Computed values

Within r2SCAN, AuRhTa₆ (Pm-3, cubic) is found to have an imaginary part of the interband dielectric function at 0.5 eV of 97, an imaginary part of the interband dielectric function at 0.75 eV of 62, an imaginary part of the interband dielectric function at 1 eV of 59, an imaginary part of the interband dielectric function at 1.25 eV of 48, an imaginary part of the interband dielectric function at 1.5 eV of 44 and an imaginary part of the interband dielectric function at 2 eV of 35.
Ti2RhPd (I4/mmm) was studied in r2SCAN, where its imaginary part of the interband dielectric function at 3 eV equals 17 and its imaginary part of the interband dielectric function at 5 eV equals 12.
Ni₂PdRh (I4/mmm, tetragonal) was studied in r2SCAN, where its imaginary part of the interband dielectric function at 0.5 eV equals 107, its imaginary part of the interband dielectric function at 0.75 eV equals 57, its imaginary part of the interband dielectric function at 1 eV equals 47, its imaginary part of the interband dielectric function at 1.25 eV equals 42, its imaginary part of the interband dielectric function at 1.5 eV equals 39 and its imaginary part of the interband dielectric function at 2 eV equals 25.
Within r2SCAN, IrMg₂Sn (P6₃/mmc, hexagonal) is found to have an imaginary part of the interband dielectric function at 3 eV of 6.4 and an imaginary part of the interband dielectric function at 5 eV of 8.4.
Within r2SCAN, Ti4GeSiC2 (P-6m2) is found to have an imaginary part of the interband dielectric function at 0.5 eV of 32, an imaginary part of the interband dielectric function at 0.75 eV of 23, an imaginary part of the interband dielectric function at 1 eV of 22, an imaginary part of the interband dielectric function at 1.25 eV of 21, an imaginary part of the interband dielectric function at 1.5 eV of 19 and an imaginary part of the interband dielectric function at 2 eV of 18.
Within r2SCAN, Cu2Au3 (C2/m) is found to have an imaginary part of the interband dielectric function at 3 eV of 7.0 and an imaginary part of the interband dielectric function at 5 eV of 4.9.
Within r2SCAN, HfPd₄Zn₂Zr (P4/mmm, tetragonal) is found to have an imaginary part of the interband dielectric function at 0.5 eV of 87, an imaginary part of the interband dielectric function at 0.75 eV of 63, an imaginary part of the interband dielectric function at 1 eV of 27, an imaginary part of the interband dielectric function at 1.25 eV of 9.9, an imaginary part of the interband dielectric function at 1.5 eV of 5.7 and an imaginary part of the interband dielectric function at 2 eV of 6.4.
Ta4W3Pt (Pmmm) was studied in r2SCAN, where its imaginary part of the interband dielectric function at 3 eV equals 15 and its imaginary part of the interband dielectric function at 5 eV equals 17.
Within r2SCAN, TmNiSn (Pnma) is found to have an imaginary part of the interband dielectric function at 3 eV of 12 and an imaginary part of the interband dielectric function at 5 eV of 8.8.
GaGeZr₄ (I422, tetragonal) was studied in r2SCAN, where its imaginary part of the interband dielectric function at 0.5 eV equals 56, its imaginary part of the interband dielectric function at 0.75 eV equals 40, its imaginary part of the interband dielectric function at 1 eV equals 31, its imaginary part of the interband dielectric function at 1.25 eV equals 21, its imaginary part of the interband dielectric function at 1.5 eV equals 17 and its imaginary part of the interband dielectric function at 2 eV equals 16.
Within r2SCAN, MgPtGa5 (P4/mmm) is found to have an imaginary part of the interband dielectric function at 3 eV of 13 and an imaginary part of the interband dielectric function at 5 eV of 5.8.
Within r2SCAN, Ga₂GeLa (P4/mmm, tetragonal) is found to have an imaginary part of the interband dielectric function at 3 eV of 9.5 and an imaginary part of the interband dielectric function at 5 eV of 6.1.
Al₄CaTa₂ (I4/mmm, tetragonal) was studied in r2SCAN, where its imaginary part of the interband dielectric function at 0.5 eV equals 40, its imaginary part of the interband dielectric function at 0.75 eV equals 39, its imaginary part of the interband dielectric function at 1 eV equals 38, its imaginary part of the interband dielectric function at 1.25 eV equals 27, its imaginary part of the interband dielectric function at 1.5 eV equals 17 and its imaginary part of the interband dielectric function at 2 eV equals 16.
Ca3Cu4Si4 (Immm) was studied in r2SCAN, where its imaginary part of the interband dielectric function at 0.5 eV equals 53, its imaginary part of the interband dielectric function at 0.75 eV equals 31, its imaginary part of the interband dielectric function at 1 eV equals 30, its imaginary part of the interband dielectric function at 1.25 eV equals 18, its imaginary part of the interband dielectric function at 1.5 eV equals 12 and its imaginary part of the interband dielectric function at 2 eV equals 8.6.
Within r2SCAN+rVV10, AsBrPt (P4₂/mmc, tetragonal) is found to have an imaginary part of the interband dielectric function at 3 eV of 9.1 and an imaginary part of the interband dielectric function at 5 eV of 6.5.
Within r2SCAN, MgTiNiRh (F-43m) is found to have an imaginary part of the interband dielectric function at 3 eV of 17 and an imaginary part of the interband dielectric function at 5 eV of 7.8.
AsBiSb (C2/m, monoclinic) was studied in r2SCAN+rVV10, where its imaginary part of the interband dielectric function at 0.5 eV equals 51, its imaginary part of the interband dielectric function at 0.75 eV equals 44, its imaginary part of the interband dielectric function at 1 eV equals 44, its imaginary part of the interband dielectric function at 1.25 eV equals 47, its imaginary part of the interband dielectric function at 1.5 eV equals 39 and its imaginary part of the interband dielectric function at 2 eV equals 34.
Within r2SCAN, Al₁₆Co₇Sc₆ (Fm-3m, cubic) is found to have an imaginary part of the interband dielectric function at 3 eV of 13 and an imaginary part of the interband dielectric function at 5 eV of 12.
Within r2SCAN, ScTaTi₂ (P4/mmm, tetragonal) is found to have an imaginary part of the interband dielectric function at 0.5 eV of 64, an imaginary part of the interband dielectric function at 0.75 eV of 61, an imaginary part of the interband dielectric function at 1 eV of 39, an imaginary part of the interband dielectric function at 1.25 eV of 28, an imaginary part of the interband dielectric function at 1.5 eV of 22 and an imaginary part of the interband dielectric function at 2 eV of 18.
Within r2SCAN, AlCCo₂Y (Cmcm, orthorhombic) is found to have an imaginary part of the interband dielectric function at 3 eV of 12 and an imaginary part of the interband dielectric function at 5 eV of 7.3.
Within r2SCAN, LaHf5 (P-62m) is found to have an imaginary part of the interband dielectric function at 0.5 eV of 69, an imaginary part of the interband dielectric function at 0.75 eV of 63, an imaginary part of the interband dielectric function at 1 eV of 61, an imaginary part of the interband dielectric function at 1.25 eV of 42, an imaginary part of the interband dielectric function at 1.5 eV of 33 and an imaginary part of the interband dielectric function at 2 eV of 26.
Within r2SCAN+rVV10, BiSbSc₄Te₂ (P2/m, monoclinic) is found to have an imaginary part of the interband dielectric function at 3 eV of 11 and an imaginary part of the interband dielectric function at 5 eV of 8.0.
IrRu₃Y₂ (P6₃/mmc, hexagonal) was studied in r2SCAN, where its imaginary part of the interband dielectric function at 0.5 eV equals 43, its imaginary part of the interband dielectric function at 0.75 eV equals 41, its imaginary part of the interband dielectric function at 1 eV equals 53, its imaginary part of the interband dielectric function at 1.25 eV equals 42, its imaginary part of the interband dielectric function at 1.5 eV equals 47 and its imaginary part of the interband dielectric function at 2 eV equals 34.
Within r2SCAN, MoSSb₂ (C2/m, monoclinic) is found to have an imaginary part of the interband dielectric function at 0.5 eV of 12, an imaginary part of the interband dielectric function at 0.75 eV of 21, an imaginary part of the interband dielectric function at 1 eV of 11, an imaginary part of the interband dielectric function at 1.25 eV of 9.3, an imaginary part of the interband dielectric function at 1.5 eV of 10 and an imaginary part of the interband dielectric function at 2 eV of 16.